First-principles data

formula & symmetry & case & theory & remark & result \\
\hline
clean InP(110) surface after uptake of 8.2 O atoms/nm² & - & in-plane supercell area: 1.47 nm2 & r2SCAN+rVV10 & a rebuilt layer, which a real surface needn't reach; from a provisional projection & mean ICOHP of the intact In–P back bonds before modification, for surface In bonded to 1 O of the added atoms -4.61 eV; ⟨ICOHP⟩ of intact In–P backbonds, after modification, surface In with 1 added O -4.62 eV \\
the gas-phase protolysis In(CH3O)2Cl + CH3OH → In(CH3O)3 + HCl & - & - & ωB97X-D3(BJ) & - & reaction entropy ΔSr (298 K, 1 bar) -21.9 J/(mol K); zero-point vibrational energy contribution to the heat of reaction -11.9 kJ/mol \\
bilayer of GaSe-type Ga2SeTe (Te-Ga-Ga-Se from the bottom) on SnSe2 midway between AbC AbbA and AbC BccB stacking & - & stacking sequence read from the bottom up, capital letters denote anions, lattice-matched by strain & HSE06-D3(BJ) on r2SCAN+rVV10 geometries & not checked against measurements; sensitive to the layer spacing, which this method didn't relax & energy relative to AbC AbbA stacking 34.85 meV per unit cell \\
freestanding (111)-oriented cubic Fm-3m HfO2 thin film with a thickness of 5 cation layers & - & with 1 adsorbed HF per face in a 44 Å² surface unit cell & LDA on r2SCAN+rVV10 geometries & not checked against measurements; the film left that phase as it relaxed, and what it became depends on the search & slab energy in excess of the bulk crystal and free HF at 0 K, divided by the total area of both surfaces 0.306 J/m2; E − E_ref (ref.: bulk monoclinic P21/c with isolated HF at 0 K) 250.0 meV per cation \\
ZrSi2 & Cmcm & C49 structure, axes c < a < b, in tension along [010], other stresses relaxed & DFT (PBEsol) & the same calculation in r2SCAN missed its lab check & ideal tensile strength (first maximum of the true stress) 20.4 GPa \\
bare Si0.5Ge0.5(100), with buckled dimers (p(2×2)) & - & O atom (bonded to H and O, and to Si of the surface) of intact adsorbed H2O2, coverage 0.82 per nm² & r2SCAN ΔSCF on r2SCAN+rVV10 geometries & not checked against measurements; one random arrangement of the alloy; at best metastable, as a reacted form is lower; less sure, as electrons probably drifted into a level that the hole pulls down & ΔEB(O 1s) relative to gas-phase H2O2 (O bonded to H and O) -1.56 eV; final-state effect on the O 1s CLS relative to gaseous H2O2 (O bonded to H and O) -4.45 eV \\
O3 adsorbed on 4H-SiC(000-1), with one H on each top C atom & - & coverage 1.02 per nm², intact & r2SCAN+rVV10 & not checked against measurements; the gap nearly closes, so it's sensitive to the cell and method & adsorption energy, negative when adsorption is favourable -0.56 eV \\
clean Si(001)-2×1 & - & band of the wag of SiH2 bonded to Ge and Si (one mode per cell) at the reacting site after the step Si2H6(g) → Si2H5* + H* (at neighbouring atoms of two dimers in one row (bare Si and bare Ge)), 2.4 nm² cell & r2SCAN+rVV10 & not checked against measurements; the product may have lower forms & IIR per cell (E ⊥ surface) 25 km/mol \\
P21/c HfO2 co-doped with 12.5% La and 6.25% Si on the cation sublattice, charge-compensated by vacancies on 3.12% of O sites & - & unstressed, disorder represented by a single Hf26La4Si2O62 quasirandom cell & r2SCAN meta-GGA & a more distorted form of the stress-free monoclinic phase is lower & mean static dielectric constant at fixed strain 18.0; lowest principal low-frequency permittivity at constant strain, electronic plus ionic 16.1; ε2^S (static, ε1^S ≤ ε2^S ≤ ε3^S, principal values) 17.6; largest principal static εr at constant strain 20.4 \\
Nb in place of one Rh atom 4.3 Å below the Al/Rh-terminated RhAl(110) surface & - & - & BEEF-vdW on rescaled rev-vdW-DF2 geometries & the same calculation in rev-vdW-DF2 missed its lab check on pure metals & E_f(Nb_Rh) with respect to solid Nb and Rh 3.11 eV \\
TiC/o-Hf0.5Zr0.5O2/TiC stack in short circuit ((001)-oriented Pca2_1 film, Ti-terminated (111) electrodes) & - & abrupt monodomain MFM stack, ordered alloy of 8 cation layers, rs-TiC strained to the ferroelectric's lattice, P with respect to cubic fluorite & PBEsol with a finer k-mesh on r2SCAN+rVV10 geometries & the same calculation in HSE06 missed its lab check; the film became distorted at an interface & electron injection barrier at the electrode from which the polarization points away 0.69 eV; electron barrier height for polarization directed toward the interface 0.29 eV \\
indium zinc oxide (amorphous, 2 In per 1 Zn) & - & O atom (bonded to 3 In and 1 Zn at 1.98 to 2.11 Å), defect-free, melt-quenched sample 7 & r2SCAN with semicore states & such values missed their lab check; a learned potential made the glass & ¹⁷O C_Q 1.74 MHz \\
bare AlN(10-10) & - & etch step CF4(g) → CF2 (on 1 N) + 2 F (each on 1 Al), with the surface's Al-N formed, and Al-N parted (CF4 breaking its C-F bond), 0.93 nm² cell & rev-vdW-DF2//r2SCAN+rVV10 & not checked against measurements; a lower path may exist; crowded by its periodic images & E(TS) − E(adsorbed reactants) 0.94 eV; transition state energy ETS referenced to the free reactants 0.68 eV; reverse activation energy 5.86 eV; effective activation energy Ea,eff (greatest rise from any state to any later state) 0.94 eV \\
2H-WS2 & P63/mmc, hexagonal & (v_{S} + N_{S}) complex, 2H polytype, experimental lattice, charge -1, C1 symmetry & DFT (PBEsol) & - & mean separation of the defect's nitrogen atom from 3 neighbouring tungsten atoms 2.015 Å \\
interstitial Na near the interface of HfO2/SiO2 on Si(001) (model 2) & - & 2.8 Å into the amorphous SiO2 from interface 3, the second interface of SiO2 with HfO2, bonded to 2 O at charge +1, Fermi level at the VBM of Si, against bcc Na & HISS & one site in one model; a hybrid's energy for a metal is a doubtful reference; not checked against measurements & E_form(q = +1) -2.51 eV \\
gas-phase proton-transfer reaction Ta(CH3)2(NH2)Cl2 + NH3 → Ta(CH3)(NH2)2Cl2 + CH4 & - & - & transition-state theory with Eckart tunneling on PBE0-D3(BJ)//ωB97X-D3(BJ) & the same calculation in ωB97M-V missed its lab check on rates & base-10 logarithm of the limiting high-pressure rate constant k∞ in cm³ molecule⁻¹ s⁻¹ at 100 °C -20.7; base-10 logarithm of the limiting high-pressure rate constant k∞ in cm³ molecule⁻¹ s⁻¹ at 200 °C -19.4; base-10 logarithm of the limiting high-pressure rate constant k∞ in cm³ molecule⁻¹ s⁻¹ at 300 °C -18.4; base-10 logarithm of the limiting high-pressure rate constant k∞ in cm³ molecule⁻¹ s⁻¹ at 400 °C -17.7 \\
β-Ga2O3 & C2/m, monoclinic & (Zn_{Ga} + C_{O}) complex, lowest-energy configuration for each charge state & DD-r2SCAN & not checked against measurements & V_rel (q = +3, EF = VBM) 7.6 Å^3; charge-state +3 relaxation volume, Fermi level pinned to the conduction band edge 29.2 Å^3; formation energy shift per percent of tensile biaxial (001) strain, q = +3, at EF = EV -107 meV/%; rate of change of formation energy with axial tensile strain, stress applied along [100] only, charge +3, electron chemical potential at the valence band maximum -42 meV/% \\
unsupported 6-cation-layer (111) slab cleaved from ferroelectric o-Hf0.5Zr0.5O2 (Pca21) & - & polar axis c, Hf and Zr in alternate planes, with 1 × (OH⁻ added on the positive face and H⁺ added on the negative face), doped with 1 Sr for Hf and 1 O vacancy per 45 Å² cell, dopants in the outermost cation layer at the polarization's positive face & PBEsol on r2SCAN+rVV10 geometries & not checked against measurements; includes a lasting rearrangement of the host & energy to dissolve NaCl-structure SrO in the host and precipitate monoclinic HfO2 -1.728 eV per Sr \\
cluster of 4 antimony atoms on an octahedrally coordinated (1T) HfS2 monolayer & - & lowest-energy structure lying parallel to the surface & r2SCAN+rVV10 & the flat form isn't level & d_min(Sb-Sb) in the cluster 2.77 Å; d_min to surface S 3.28 Å; overall charge state of the cluster from Bader charge analysis 0.22 e; net Hirshfeld spin moment of the cluster 0.1 Bohr magnetons; adhesion energy of the cluster to the support, without cluster relaxation energy (positive = attractive) 0.62 eV \\
O interstitial in amorphous In-Ga-O (In:Ga = 1:1) & - & where the defect of charge 0 is a peroxide species, first O coordinated to Ga at 1.91 Å and In at 2.38 Å, second to In at 2.12 and 2.13 Å & r2SCAN meta-GGA & a learned potential made the glass; not checked against measurements, and a related check on crystals missed; one site in one model & transition level (2-/0) above Ev 0.93 eV \\
a-SiO2 with 4.1 F atoms/nm² & - & etch step (*O)2SiF2 + FNO(g) → (*O)SiF3 + *ONO (FNO breaking the Si-O back bond; once the site has reacted with 1 HF), at the Si atom initially bonded to two F (1.56, 1.57 Å) and two O (1.60, 1.60 Å), 1.60 Å bond cleaved, 1.45 nm² surface cell & RPBE//r2SCAN+rVV10 & not checked against measurements; one patch of a glass that a learned potential made; one site of one small amorphous model; the surface is metastable, as it has a lower form & adsorption energy E_ads before reaction (negative = exothermic) 0.20 eV; energy of reaction (infinitely separated reactants to product) 0.65 eV; product energy relative to the separated reactants at the best site found 0.33 eV \\
gallium zinc oxide (amorphous, 1 Ga per 2 Zn) & - & Zn atom (bonded to 4 O; 3.78 Å from the defect) at an O vacancy holding one H (charge +1; as H on metal; the missing O was bonded to 3 Ga; nearest metals Ga at 1.8 Å, Ga at 1.9 Å, Ga at 2.5 Å, Zn at 3.4 Å and Zn at 3.6 Å) & HSE06 on r2SCAN geometries & such values missed their lab check; a learned potential made the glass; includes a lasting rearrangement of the glass & ⁶⁷Zn quadrupolar coupling constant C_Q -20.5 MHz \\
hafnon (HfSiO4) & - & point defect Mn_{i} & DD-RSH-CAM & a lower state may be missing; this method missed its lab check on levels & 0–0 transition energy for hole capture starting from charge state +1 6.13 eV; relaxation energy for hole capture in charge state +1 1.02 eV; avg. phonon energy (h⁺ capture at q = +1) 76 meV; lower bound on the Huang–Rhys factor S for hole capture in charge state +1 13.5; ΔEb (classical, nonradiative hole capture, q = +1) 6.39 eV; vertical emission energy for radiative hole capture by the +1 state 5.11 eV \\
Hf0.5Zr0.5O2 (polar orthorhombic, No. 29) doped with La on 6.25% of cation sites and H on 3.12% of anion sites & - & unstressed, a single quasi-random Hf15Zr15La2O62H2 supercell, uniform P reversal in which polar and spacer layers trade places & DFT (PBEsol) & not checked against measurements & energy difference between the reversed and initial states at fixed dopant positions 32.2 meV per formula unit; Psp (half the switching charge along c) 50.5 μC cm⁻² \\